Calculated properties

Calculations on a random distribution of Cl on the N sublattice of cubic titanium(III) nitride (Fm-3m) (5.8 per 100 lattice sites, or 12% of the N sites) with DFT (PBEsol) yield a typical Cl–Cl nearest-neighbor distance of 2.90 Å, a typical shortest Cl–N distance for each Cl atom of 2.95 Å, a typical shortest Cl–Ti distance for each Cl atom of 2.30 Å, a typical N–N nearest-neighbor distance of 2.96 Å, a typical shortest N–Ti distance for each N atom of 2.02 Å and a typical Ti–Ti nearest-neighbor distance of 2.82 Å.